Computed values

harmonic transition-state theory on optB88-vdW//rev-vdW-DF2 run on CH3CH2OH* → CH3CHOH* + H* on ethylbenzene-precovered Mo(110) (1.7 molecules/nm²), 1.75 nm² cell, PhEt: ethylbenzene (remark: the same calculation in rev-vdW-DF2 missed its lab check on clean surfaces' barriers; the search may have missed a lower arrangement of the layer) finished: log10 of the forward rate coefficient in s⁻¹ at 200 °C = 5.3, log10 of the forward rate coefficient in s⁻¹ at 300 °C = 6.4, log10 of the forward rate coefficient in s⁻¹ at 400 °C = 7.2, log10(k_rev/s⁻¹) at 300 °C, per site at unit coverages = 3.4
harmonic transition-state theory on r²SCAN+rVV10//rev-vdW-DF2 run on the reaction SiH3N(CH3)2* → SiH2N(CH3)2* + H* on Si-terminated C54-TiSi2(111) precovered with 4.4 CH3CH(CH3)O per nm², 1.36 nm² cell (remark: the same calculation in rev-vdW-DF2 missed its lab check on clean surfaces' barriers; the surface itself rearranges; the layer rearranges into a lower form than its reference; an adsorbed state may be short-lived; it may split as it lands; the layer has a lower arrangement that the search missed; counts from the reactant's rearranged layer; the top may be too high, as its layer is in a higher form than the reactant's; the search may have missed a lower arrangement of the layer; may be too fast, as any rise to the separated fragments isn't counted) finished: log10 of the forward rate coefficient in s⁻¹ at 200 °C = -6.4, log10 of the forward rate coefficient in s⁻¹ at 300 °C = -3.4, log10 of the forward rate coefficient in s⁻¹ at 400 °C = -1.3
harmonic transition-state theory on optB88-vdW//rev-vdW-DF2 run on CH3CH2OH* → CH3CH2O* + H* on Ru(0001) precovered with 5.9 Cl/nm², supercell area of 1.02 nm² (remark: the same calculation in rev-vdW-DF2 missed its lab check on clean surfaces' barriers) finished: log10 of the forward rate coefficient in s⁻¹ at 200 °C = 4.1, log10 of the forward rate coefficient in s⁻¹ at 300 °C = 5.7, log10 of the forward rate coefficient in s⁻¹ at 400 °C = 6.8, log10(k_rev/s⁻¹) at 300 °C, per site at unit coverages = 6.0
harmonic transition-state theory on RPBE//rev-vdW-DF2 run on the reaction Ni(dmap)* → Ni* + dmap* on Al-terminated NiAl(100), dmap: 1-dimethylamino-2-propoxide finished: log10 of the forward rate coefficient in s⁻¹ at 200 °C = 7.0, log10 of the forward rate coefficient in s⁻¹ at 300 °C = 8.1, log10 of the forward rate coefficient in s⁻¹ at 400 °C = 8.9, log10(k_rev/s⁻¹) at 300 °C, per site at unit coverages = 9.7
harmonic transition-state theory on rev-vdW-DF2 run on the reaction CH3C(C)(CH2)NH2* → CH3C(CH2)NH2* + C* on Pt(111) (remark: this method missed its lab check on barriers) finished: log10 of the forward rate coefficient in s⁻¹ at 200 °C = 8.0, log10 of the forward rate coefficient in s⁻¹ at 300 °C = 9.1, log10 of the forward rate coefficient in s⁻¹ at 400 °C = 9.9, log10(k_rev/s⁻¹) at 300 °C, per site at unit coverages = 4.6
harmonic transition-state theory on optB88-vdW//rev-vdW-DF2 run on HCOOH* → HCOO* + H* on Cp-precovered Ir(111) (1.9 Cp/nm²), supercell area of 1.61 nm² (remark: the same calculation in rev-vdW-DF2 missed its lab check on clean surfaces' barriers; the layer has a lower arrangement that the search missed) finished: log10 of the forward rate coefficient in s⁻¹ at 200 °C = 12.5, log10 of the forward rate coefficient in s⁻¹ at 300 °C = 12.5, log10 of the forward rate coefficient in s⁻¹ at 400 °C = 12.6, log10(k_rev/s⁻¹) at 300 °C, per site at unit coverages = 6.3
harmonic transition-state theory on rev-vdW-DF2 run on Al(C2H5)I(ads) → AlI(ads) + C2H5(ads) on Al/Cu-terminated θ CuAl2(101) (remark: this method missed its lab check on barriers) finished: log10 of the forward rate coefficient in s⁻¹ at 200 °C = 4.0, log10 of the forward rate coefficient in s⁻¹ at 300 °C = 5.4, log10 of the forward rate coefficient in s⁻¹ at 400 °C = 6.4, log10(k_rev/s⁻¹) at 300 °C, per site at unit coverages = 6.7
harmonic transition-state theory on RPBE//rev-vdW-DF2 run on surface reaction RhH(PF3)4(ads) → RhH(PF3)3(ads) + PF3(ads) on Rh(111) at an initial PF3 coverage of 1.9 nm⁻², supercell area of 1.57 nm² (remark: may be too fast, as any rise to the separated fragments isn't counted; the reactant is unbound in this method, so this means little) finished: log10 of the forward rate coefficient in s⁻¹ at 200 °C = 12.6, log10 of the forward rate coefficient in s⁻¹ at 300 °C = 12.6, log10 of the forward rate coefficient in s⁻¹ at 400 °C = 12.6
harmonic transition-state theory on rev-vdW-DF2 run on the reaction CHCHCHC* → CCHCHC* + H* on Mo/Si-terminated tetragonal MoSi2(110) (remark: this method missed its lab check on barriers) finished: log10 of the forward rate coefficient in s⁻¹ at 200 °C = 6.3, log10 of the forward rate coefficient in s⁻¹ at 300 °C = 7.5, log10 of the forward rate coefficient in s⁻¹ at 400 °C = 8.3, log10(k_rev/s⁻¹) at 300 °C, per site at unit coverages = 6.2
harmonic transition-state theory on optB88-vdW//rev-vdW-DF2 run on the reaction Al(N(CH3)2)(acac)* → Al(acac)* + N(CH3)2* on Al/Cu-terminated η2-CuAl(001) (axes b < c < a), acac: acetylacetonate (remark: the same calculation in rev-vdW-DF2 missed its lab check on barriers; the saddle has no imaginary mode on a rigid slab) finished: log10 of the forward rate coefficient in s⁻¹ at 200 °C = 2.8, log10 of the forward rate coefficient in s⁻¹ at 300 °C = 4.7, log10 of the forward rate coefficient in s⁻¹ at 400 °C = 6.0, log10(k_rev/s⁻¹) at 300 °C, per site at unit coverages = 7.9
harmonic transition-state theory on r²SCAN+rVV10//rev-vdW-DF2 run on Si2Cl6* → 2 SiCl3* step on the Si-terminated Mo3Si(110) surface at a precoverage of 3.0 CO per nm², supercell area of 1.35 nm² (remark: the same calculation in rev-vdW-DF2 missed its lab check on clean surfaces' barriers; DFT didn't follow the whole path; may be too fast, as any rise to the separated fragments isn't counted) finished: log10 of the forward rate coefficient in s⁻¹ at 200 °C = 2.1, log10 of the forward rate coefficient in s⁻¹ at 300 °C = 3.9, log10 of the forward rate coefficient in s⁻¹ at 400 °C = 5.1
harmonic transition-state theory on RPBE//rev-vdW-DF2 run on the reaction AlCpI* → AlI* + (Cp)* on Al-terminated D023-ZrAl3(110) finished: log10 of the forward rate coefficient in s⁻¹ at 200 °C = 9.3, log10 of the forward rate coefficient in s⁻¹ at 300 °C = 9.8, log10 of the forward rate coefficient in s⁻¹ at 400 °C = 10.2, log10(k_rev/s⁻¹) at 300 °C, per site at unit coverages = 10.4